Relaxed structures from a DFT study of interstitial O at the perfect basal screw dislocation in GaN (P63mc)

They can include metastable forms and reference structures, such as a clean host or a free molecule. Learned potentials proposed many of the starting structures, and made any amorphous part.

The defect in the perfect supercell (Ga288N288O, charge +1, net moment 1 μB), relaxed in r2SCAN:
577
Lattice="16.5425 -15.5511 0 16.5425 15.5511 0 0 0 12.7345" pbc="T T T"
N 20.256 -10.964 0.014
Ga 18.391 -10.398 0.018
N 18.381 -8.437 0.002
N 23.895 -8.413 0.003
Ga 20.218 -7.78 0.005
N 14.704 -5.821 -0.001
N 20.217 -5.828 0.002
Ga 12.866 -5.184 -0.001
Ga 18.38 -5.184 0.002
Ga 23.894 -5.184 0
N 7.352 -3.236 -0.001
N 12.867 -3.232 0
N 18.38 -3.233 0
Ga 9.193 -2.596 0.001
Ga 14.705 -2.594 0
Ga 20.217 -2.593 -0.001
N 9.191 -0.643 0.003
N 14.705 -0.642 0
Ga 1.862 -0.234 0.026
Ga 7.356 -0.003 0.008
Ga 12.868 -0.004 0.001
Ga 18.38 -0.003 -0.001
N 12.87 1.949 0.002
N 7.366 1.953 0.01
Ga 9.206 2.589 0.004
Ga 14.707 2.587 0
N 9.195 4.542 0.004
N 14.706 4.541 -0.001
Ga 7.361 5.187 0.007
Ga 12.867 5.176 0.001
N 12.863 7.13 -0.001
Ga 9.192 7.773 0.001
Ga 14.7 7.759 -0.001
Ga 3.872 2.671 0.103
N 2.178 1.948 0.584
N 15.655 -13.591 1.584
N 11.948 -11.011 1.586
N 17.448 -10.958 1.629
Ga 15.607 -10.344 1.595
Ga 21.163 -10.34 1.623
N 10.111 -8.419 1.589
N 15.618 -8.402 1.591
N 21.143 -8.399 1.604
Ga 11.947 -7.777 1.589
Ga 17.463 -7.779 1.593
Ga 22.983 -7.769 1.597
N 6.438 -5.831 1.59
N 11.949 -5.826 1.591
N 17.462 -5.827 1.592
N 22.977 -5.82 1.592
Ga 10.111 -5.188 1.591
Ga 15.624 -5.184 1.592
Ga 21.137 -5.184 1.592
Ga 26.649 -5.188 1.59
N 4.601 -3.248 1.597
N 10.11 -3.235 1.592
N 15.624 -3.233 1.592
N 21.136 -3.232 1.591
N 26.65 -3.235 1.587
Ga 6.441 -2.597 1.595
Ga 11.949 -2.594 1.592
Ga 17.461 -2.593 1.592
Ga 22.973 -2.594 1.59
Ga 28.485 -2.6 1.586
N 0.903 -0.692 1.598
N 6.435 -0.645 1.597
N 11.949 -0.642 1.593
N 17.462 -0.641 1.591
N 22.975 -0.642 1.587
N 28.494 -0.645 1.58
Ga 4.602 0.012 1.603
Ga 10.113 -0.004 1.596
Ga 15.624 -0.003 1.592
Ga 21.136 -0.003 1.589
Ga 26.65 -0.005 1.584
Ga 32.173 0.003 1.582
N 10.117 1.949 1.598
N 15.625 1.95 1.592
N 21.137 1.95 1.589
N 26.653 1.948 1.585
Ga 6.514 2.602 1.637
Ga 11.955 2.587 1.595
Ga 17.463 2.587 1.59
Ga 22.974 2.587 1.587
Ga 28.487 2.589 1.583
N 11.95 4.54 1.593
N 17.463 4.541 1.589
N 22.976 4.54 1.588
N 6.453 4.553 1.606
Ga 10.114 5.181 1.596
Ga 15.624 5.175 1.591
Ga 21.138 5.177 1.589
Ga 26.65 5.18 1.587
N 10.109 7.134 1.594
N 15.623 7.131 1.59
N 21.139 7.132 1.588
Ga 11.946 7.769 1.592
Ga 17.461 7.764 1.589
Ga 22.979 7.766 1.589
N 11.945 9.723 1.589
N 17.46 9.724 1.587
Ga 15.614 10.344 1.589
Ga 21.145 10.349 1.596
N 15.611 12.299 1.584
Ga 17.444 12.907 1.609
N 4.709 1.958 1.678
Ga 17.448 -12.872 1.794
Ga 14.694 -12.958 3.179
N 14.701 -11.007 3.183
N 20.222 -11.003 3.196
Ga 12.86 -10.367 3.181
Ga 18.392 -10.336 3.215
N 12.866 -8.416 3.182
N 18.385 -8.397 3.194
N 23.898 -8.412 3.191
Ga 9.191 -7.78 3.181
Ga 14.7 -7.768 3.185
Ga 20.224 -7.762 3.195
N 9.192 -5.827 3.182
N 14.704 -5.819 3.185
N 20.219 -5.816 3.187
N 25.732 -5.825 3.182
Ga 7.356 -5.19 3.183
Ga 12.866 -5.184 3.183
Ga 18.379 -5.183 3.185
Ga 23.894 -5.184 3.185
N 7.355 -3.236 3.185
N 12.866 -3.232 3.184
N 18.379 -3.232 3.183
N 23.893 -3.233 3.182
N 29.406 -3.236 3.177
Ga 3.678 -2.597 3.182
Ga 9.195 -2.598 3.185
Ga 14.705 -2.594 3.183
Ga 20.217 -2.594 3.182
Ga 25.729 -2.596 3.179
N 3.674 -0.639 3.182
N 9.195 -0.646 3.188
N 14.705 -0.641 3.184
N 20.218 -0.641 3.181
N 25.732 -0.643 3.175
N 31.249 -0.641 3.165
Ga 1.845 0.012 3.178
Ga 7.361 -0.006 3.192
Ga 12.868 -0.004 3.186
Ga 18.38 -0.003 3.182
Ga 23.892 -0.004 3.178
Ga 29.406 -0.006 3.174
N 7.396 1.946 3.222
N 12.87 1.949 3.187
N 18.381 1.95 3.182
N 23.894 1.949 3.178
N 29.408 1.947 3.173
Ga 3.699 2.593 3.221
Ga 9.221 2.59 3.202
Ga 14.708 2.586 3.184
Ga 20.218 2.587 3.18
Ga 25.729 2.588 3.175
N 9.201 4.543 3.192
N 14.706 4.54 3.183
N 20.219 4.541 3.18
N 25.733 4.54 3.178
Ga 7.368 5.189 3.199
Ga 12.868 5.177 3.185
Ga 18.381 5.176 3.181
Ga 23.894 5.178 3.179
N 12.865 7.131 3.183
N 18.381 7.131 3.179
N 23.896 7.131 3.181
Ga 9.193 7.774 3.187
Ga 14.702 7.763 3.183
Ga 20.221 7.763 3.182
N 14.7 9.718 3.18
N 20.221 9.717 3.183
Ga 18.385 10.347 3.184
Ga 12.862 10.359 3.18
N 18.385 12.301 3.182
Ga 14.697 12.952 3.177
N 18.396 -13.593 3.301
N 15.617 -13.6 4.769
Ga 17.451 -12.946 4.83
N 11.944 -11.01 4.769
N 17.457 -10.996 4.793
Ga 15.618 -10.359 4.776
Ga 21.145 -10.367 4.791
N 10.109 -8.418 4.773
N 15.622 -8.41 4.775
N 21.139 -8.415 4.784
Ga 11.945 -7.776 4.773
Ga 17.459 -7.764 4.783
Ga 22.978 -7.775 4.782
N 6.434 -5.827 4.773
N 11.948 -5.825 4.775
N 17.46 -5.817 4.779
N 22.974 -5.823 4.776
Ga 10.111 -5.188 4.775
Ga 15.622 -5.18 4.777
Ga 21.138 -5.18 4.779
Ga 26.648 -5.189 4.774
N 4.595 -3.235 4.772
N 10.111 -3.235 4.777
N 15.623 -3.23 4.776
N 21.136 -3.23 4.775
N 26.648 -3.236 4.771
Ga 6.436 -2.598 4.776
Ga 11.949 -2.595 4.776
Ga 17.461 -2.593 4.776
Ga 22.973 -2.594 4.773
Ga 28.483 -2.6 4.767
N 0.914 -0.65 4.761
N 6.434 -0.644 4.781
N 11.95 -0.643 4.778
N 17.462 -0.641 4.775
N 22.974 -0.642 4.77
N 28.486 -0.646 4.761
Ga 4.6 -0.003 4.781
Ga 10.114 -0.006 4.781
Ga 15.624 -0.004 4.776
Ga 21.136 -0.003 4.772
Ga 26.646 -0.005 4.766
Ga 32.163 -0.004 4.761
N 4.612 1.948 4.809
N 10.125 1.947 4.793
N 15.625 1.949 4.776
N 21.136 1.949 4.771
N 26.646 1.948 4.766
Ga 6.45 2.589 4.795
Ga 11.959 2.587 4.783
Ga 17.463 2.586 4.774
Ga 22.972 2.587 4.769
Ga 28.479 2.589 4.762
N 6.438 4.542 4.785
N 11.952 4.54 4.779
N 17.463 4.54 4.773
N 22.976 4.54 4.771
Ga 10.116 5.181 4.783
Ga 15.625 5.174 4.774
Ga 21.138 5.176 4.772
Ga 26.648 5.181 4.77
N 10.11 7.133 4.779
N 15.623 7.129 4.773
N 21.14 7.13 4.772
Ga 11.947 7.769 4.775
Ga 17.46 7.762 4.772
Ga 22.977 7.769 4.772
N 11.944 9.723 4.771
N 17.459 9.718 4.77
Ga 15.621 10.355 4.769
Ga 21.141 10.36 4.772
N 15.621 12.312 4.764
Ga 17.458 12.948 4.766
Ga 14.679 -12.959 6.346
N 31.238 -0.649 6.348
Ga 1.836 -0.011 6.346
N 18.387 -13.612 6.375
N 14.697 -11.008 6.363
N 20.216 -11.01 6.379
Ga 12.858 -10.366 6.361
Ga 18.383 -10.354 6.377
N 12.865 -8.416 6.365
N 18.381 -8.408 6.373
N 23.894 -8.418 6.373
Ga 9.19 -7.779 6.364
Ga 14.701 -7.772 6.366
Ga 20.221 -7.772 6.373
N 9.191 -5.826 6.366
N 14.704 -5.822 6.368
N 20.218 -5.822 6.37
N 25.73 -5.827 6.365
Ga 7.355 -5.19 6.365
Ga 12.866 -5.184 6.367
Ga 18.38 -5.18 6.37
Ga 23.892 -5.186 6.368
N 7.352 -3.235 6.368
N 12.867 -3.233 6.368
N 18.38 -3.23 6.368
N 23.891 -3.234 6.365
N 29.404 -3.239 6.358
Ga 3.677 -2.601 6.363
Ga 9.192 -2.597 6.368
Ga 14.705 -2.593 6.368
Ga 20.218 -2.592 6.367
Ga 25.727 -2.598 6.361
N 3.672 -0.645 6.372
N 9.189 -0.644 6.372
N 14.706 -0.641 6.368
N 20.219 -0.64 6.365
N 25.728 -0.645 6.357
Ga 7.354 -0.005 6.374
Ga 12.869 -0.004 6.37
Ga 18.38 -0.003 6.367
Ga 23.89 -0.004 6.362
Ga 29.398 -0.007 6.352
N 7.358 1.947 6.387
N 12.873 1.948 6.374
N 18.381 1.95 6.366
N 23.888 1.948 6.361
N 29.393 1.946 6.354
Ga 3.682 2.588 6.388
Ga 9.198 2.587 6.378
Ga 14.709 2.585 6.369
Ga 20.219 2.586 6.364
Ga 25.721 2.588 6.356
N 9.192 4.54 6.373
N 14.706 4.539 6.367
N 20.22 4.539 6.364
N 25.73 4.541 6.361
Ga 7.356 5.181 6.377
Ga 12.869 5.177 6.369
Ga 18.382 5.174 6.364
Ga 23.892 5.179 6.362
N 12.866 7.131 6.367
N 18.383 7.129 6.362
N 23.895 7.133 6.364
Ga 9.19 7.771 6.369
Ga 14.703 7.764 6.363
Ga 20.221 7.766 6.363
N 14.701 9.72 6.359
N 20.22 9.722 6.363
Ga 12.862 10.357 6.362
Ga 18.382 10.353 6.357
N 18.381 12.309 6.355
Ga 14.696 12.947 6.352
N 15.603 -13.604 7.934
Ga 17.438 -12.952 7.905
Ga 28.479 -2.603 7.947
N 0.901 -0.661 7.94
N 28.48 -0.65 7.942
Ga 26.639 -0.006 7.948
Ga 32.149 -0.006 7.931
N 26.633 1.946 7.947
Ga 28.459 2.59 7.936
N 17.458 9.715 7.946
Ga 15.618 10.348 7.948
N 15.617 12.305 7.946
Ga 17.451 12.935 7.935
N 11.941 -11.009 7.951
N 17.454 -11.005 7.963
Ga 15.615 -10.361 7.952
Ga 21.139 -10.369 7.968
N 10.108 -8.417 7.956
N 15.622 -8.413 7.958
N 21.136 -8.418 7.965
Ga 11.945 -7.776 7.956
Ga 17.458 -7.769 7.962
Ga 22.976 -7.777 7.963
N 6.435 -5.827 7.957
N 11.948 -5.825 7.958
N 17.46 -5.821 7.962
N 22.973 -5.825 7.96
Ga 10.11 -5.187 7.958
Ga 15.622 -5.182 7.959
Ga 21.137 -5.182 7.96
Ga 26.646 -5.191 7.956
N 4.594 -3.236 7.956
N 10.11 -3.235 7.96
N 15.623 -3.231 7.96
N 21.136 -3.231 7.959
N 26.645 -3.237 7.953
Ga 6.436 -2.6 7.959
Ga 11.949 -2.595 7.96
Ga 17.461 -2.592 7.96
Ga 22.973 -2.594 7.957
N 6.427 -0.645 7.967
N 11.948 -0.643 7.961
N 17.462 -0.641 7.959
N 22.975 -0.642 7.955
Ga 4.597 -0.004 7.961
Ga 10.111 -0.005 7.963
Ga 15.625 -0.003 7.96
Ga 21.136 -0.003 7.957
N 4.593 1.947 7.988
N 10.113 1.948 7.968
N 15.627 1.95 7.96
N 21.137 1.95 7.957
Ga 6.436 2.588 7.973
Ga 11.952 2.586 7.963
Ga 17.464 2.586 7.958
Ga 22.974 2.586 7.955
N 6.432 4.54 7.968
N 11.948 4.54 7.96
N 17.463 4.541 7.957
N 22.977 4.54 7.955
Ga 10.112 5.178 7.963
Ga 15.625 5.174 7.957
Ga 21.139 5.175 7.955
Ga 26.645 5.182 7.953
N 10.108 7.131 7.961
N 15.623 7.128 7.955
N 21.14 7.13 7.954
Ga 11.945 7.767 7.957
Ga 17.46 7.759 7.951
Ga 22.978 7.769 7.956
N 11.942 9.721 7.953
Ga 21.142 10.357 7.952
N 18.363 -13.621 9.463
Ga 14.632 -12.955 9.491
N 14.696 -11.008 9.543
Ga 12.854 -10.364 9.543
Ga 18.384 -10.354 9.547
N 12.864 -8.415 9.548
Ga 9.191 -7.78 9.548
Ga 14.701 -7.772 9.548
N 9.192 -5.827 9.55
N 25.73 -5.827 9.549
Ga 7.356 -5.19 9.549
N 23.892 -3.233 9.549
N 29.398 -3.241 9.541
Ga 3.682 -2.611 9.547
Ga 25.728 -2.597 9.546
N 31.232 -0.66 9.521
N 20.219 -0.641 9.549
N 25.732 -0.644 9.545
Ga 1.852 -0.002 9.467
Ga 23.891 -0.004 9.547
Ga 29.382 -0.01 9.529
N 23.892 1.948 9.547
N 29.365 1.941 9.525
Ga 20.219 2.587 9.549
Ga 25.727 2.587 9.546
N 14.705 4.541 9.55
N 20.22 4.542 9.548
N 25.733 4.54 9.547
Ga 18.382 5.176 9.548
Ga 23.894 5.177 9.547
N 12.863 7.13 9.55
N 18.381 7.133 9.547
N 23.896 7.131 9.547
Ga 14.7 7.759 9.544
Ga 20.223 7.759 9.545
N 14.696 9.715 9.539
N 20.223 9.714 9.544
Ga 18.387 10.329 9.529
Ga 12.856 10.354 9.544
N 18.386 12.294 9.521
Ga 14.686 12.935 9.527
N 20.213 -11.009 9.564
N 18.379 -8.413 9.554
N 23.895 -8.417 9.555
Ga 20.219 -7.768 9.553
N 14.704 -5.823 9.551
N 20.217 -5.821 9.552
Ga 12.866 -5.185 9.55
Ga 18.379 -5.182 9.554
Ga 23.893 -5.185 9.55
N 7.353 -3.235 9.55
N 12.867 -3.233 9.552
N 18.38 -3.232 9.552
Ga 9.194 -2.597 9.551
Ga 14.705 -2.594 9.551
Ga 20.218 -2.594 9.551
N 3.656 -0.648 9.568
N 9.189 -0.643 9.555
N 14.705 -0.641 9.552
Ga 7.355 -0.005 9.557
Ga 12.868 -0.004 9.553
Ga 18.381 -0.003 9.55
N 7.354 1.948 9.563
N 12.87 1.949 9.553
N 18.382 1.95 9.55
Ga 3.667 2.594 9.573
Ga 9.196 2.587 9.557
Ga 14.707 2.586 9.551
N 9.192 4.54 9.555
Ga 7.358 5.182 9.556
Ga 12.867 5.176 9.552
Ga 9.19 7.771 9.552
Ga 17.314 -12.913 10.914
O 0.843 -0.794 11.016
N 15.53 -13.621 11.07
N 11.948 -11.013 11.138
N 17.454 -11.017 11.141
Ga 15.607 -10.354 11.139
Ga 21.152 -10.347 11.141
N 10.11 -8.419 11.14
N 15.622 -8.413 11.141
N 21.14 -8.404 11.143
Ga 11.946 -7.777 11.141
Ga 17.463 -7.777 11.15
Ga 22.98 -7.771 11.145
N 6.438 -5.832 11.141
N 11.948 -5.825 11.142
N 17.462 -5.827 11.146
N 22.975 -5.821 11.143
Ga 10.11 -5.187 11.142
Ga 15.624 -5.183 11.143
Ga 21.136 -5.185 11.145
Ga 26.648 -5.189 11.14
N 4.602 -3.251 11.13
N 10.11 -3.234 11.143
N 15.624 -3.233 11.143
N 21.136 -3.233 11.143
N 26.649 -3.235 11.138
Ga 6.441 -2.597 11.141
Ga 11.949 -2.595 11.143
Ga 17.461 -2.592 11.143
Ga 22.973 -2.595 11.141
Ga 28.483 -2.601 11.135
N 6.426 -0.64 11.148
N 11.948 -0.642 11.144
N 17.462 -0.641 11.142
N 22.975 -0.642 11.139
N 28.491 -0.645 11.134
Ga 10.112 -0.005 11.146
Ga 15.624 -0.003 11.143
Ga 21.137 -0.003 11.141
Ga 26.646 -0.005 11.137
Ga 32.079 -0.002 11.107
N 10.115 1.948 11.146
N 21.137 1.95 11.14
N 26.649 1.947 11.138
N 15.626 1.95 11.143
Ga 11.953 2.586 11.144
Ga 17.463 2.587 11.141
Ga 22.974 2.587 11.139
Ga 28.482 2.587 11.137
N 6.438 4.543 11.149
N 11.949 4.54 11.143
N 17.463 4.542 11.14
N 22.977 4.54 11.139
Ga 10.113 5.18 11.146
Ga 15.624 5.176 11.141
Ga 21.139 5.176 11.14
Ga 26.649 5.179 11.139
N 10.108 7.133 11.144
N 15.623 7.133 11.139
N 21.14 7.132 11.14
Ga 11.945 7.767 11.142
Ga 17.461 7.763 11.138
Ga 22.98 7.766 11.14
N 11.944 9.722 11.139
N 17.458 9.729 11.134
Ga 15.603 10.329 11.134
Ga 21.146 10.345 11.134
N 15.596 12.294 11.129
Ga 17.437 12.797 11.099
Ga 4.595 0.003 11.152
N 4.585 1.958 11.179
Ga 6.449 2.592 11.151
N 18.075 -14.031 12.204
Ga 14.711 -12.956 12.725
N 14.708 -11.009 12.732
Ga 12.862 -10.37 12.729
N 12.867 -8.419 12.731
Ga 9.192 -7.78 12.732
Ga 14.7 -7.768 12.733
N 9.192 -5.827 12.733
N 25.732 -5.825 12.733
Ga 7.356 -5.191 12.733
N 23.894 -3.232 12.732
N 29.406 -3.237 12.727
Ga 3.708 -2.644 12.731
Ga 25.729 -2.596 12.73
N 3.7 -0.691 12.731
N 20.218 -0.641 12.732
N 25.733 -0.643 12.728
N 31.265 -0.648 12.718
Ga 23.892 -0.004 12.731
Ga 29.402 -0.004 12.726
N 23.894 1.949 12.731
N 29.418 1.947 12.728
N 18.381 1.951 12.733
Ga 20.218 2.587 12.732
Ga 25.729 2.587 12.729
N 20.219 4.542 12.731
N 25.734 4.54 12.73
Ga 18.381 5.177 12.732
Ga 23.895 5.177 12.731
N 18.381 7.134 12.73
N 23.897 7.13 12.732
Ga 20.221 7.765 12.732
N 14.697 9.714 12.731
N 20.22 9.725 12.731
Ga 18.383 10.343 12.732
Ga 12.859 10.357 12.731
N 18.375 12.328 12.719
Ga 14.696 12.939 12.731
